Computed values

Crystal & Symmetry & System & Functional & Surface energy per unit area [J m-2] \\
\hline
(0001) barium orthoborate surface & R-3c & top layer BO3, then 3 Ba & r2SCAN & 0.45 \\